PET-OMat-S (machine-learned potential) run on HfCoSi (F-43m), -1.5% biaxial strain in the (110) plane finished: total energy per atom referenced to zero strain = 5.182 meV per atom, ⟨σ_∥⟩ (tension positive) = -3.430 GPa
PBE+D3 run on SnSSe (P6_3mc), +1.5% (0001) biaxial strain finished: lowest zone-centre optic mode frequency (negative when imaginary) = 23.67 cm⁻¹